DFT results

| formula | system | theory | remark | E_mix (reference: TiMoSe4 and TiMoTe4 sheets of the same type) [meV per atom] |
|---|---|---|---|---|
| TiMoTe2Se2 | sheet | DFT (LDA) | doubtful: it includes the strain energy of another functional's geometry | -12.35 |
| Ti2Mo2TeSe7 | freestanding sheet | DFT-PBE | - | 4.530 |